{"formula": "monoclinic K₂OsI₆", "sg": "P2₁/c", "xc": "DFT (r2SCAN)", "net spin moment [μ_B/atom]": 0.2}
{"formula": "orthorhombic LiPbF₃", "sg": "Pnma", "xc": "r2SCAN+rVV10", "theoretical density [g/cm3]": 7.61, "energy relative to competing phases [meV per atom]": 5, "cohesive energy of the solid [eV atom⁻¹]": 4.31}
{"formula": "tetragonal RaAg₂S₂", "sg": "I4/mmm", "xc": "HSEsol", "net spin moment [μ_B/atom]": 0.0}
{"formula": "triclinic Eu₂Cr₅O₁₀", "sg": "P1̄", "xc": "DFT (r2SCAN)", "mean atomic volume [A^3/atom]": 12}
{"formula": "Rb₂AgInCl₆ double perovskite", "case": "gap: HSE06, wavelength: 589, thickness: 500", "xc": "r2SCAN+rVV10 with independent particles and HSE06's gap, at long wavelengths", "n(0) (IPA)": 1.81, "IPA birefringence Δn(0) in the static limit": 0.000}
{"formula": "orthorhombic K₂AgBi", "sg": "Cmcm", "case": "element: Ag", "xc": "r2SCAN+rVV10, harmonic", "lowest optical phonon frequency ω_opt(Γ) in r2SCAN (< 0 if imaginary) [cm^-1]": 48, "ω_max(Γ) (r2SCAN, no LO-TO splitting) [cm^-1]": 171, "lowest wavenumber of the cell-doubling phonons calculated with r2SCAN (negative if imaginary) [cm^-1]": 18, "r2SCAN most negative phonon frequency (0 if no imaginary modes) [cm^-1]": 0, "highest lattice vibrational frequency from the r2SCAN meta-GGA [cm^-1]": 175, "centre of gravity of the r²SCAN vibrational density of states [cm^-1]": 85}
{"formula": "orthorhombic AgCuS", "sg": "Pnma", "xc": "DFT (r2SCAN)", "formation energy per atom [eV atom⁻¹]": -0.1}
{"formula": "Rb2CoS3", "sg": "C2/m", "xc": "DFT (r2SCAN)", "mean atomic volume [A^3/atom]": 30}